Simulation summary

formula & system & functional & remark & result \\
\hline
aniline adsorbed on bare θ-TaN(0001), ending in Ta & coverage 1.12 per nm², intact & vdW-DF2 & the surface is metastable, as it has a lower form & minimum C-Ta distance between adsorbate C and surface Ta 2.20 Å \\
the gas-phase dissociation Si(iBu)Cl2 → Si(iBu)Cl + Cl & - & ωB97M-V//ωB97X-D3(BJ) & not checked against measurements & BDE at 0 K 3.29 eV \\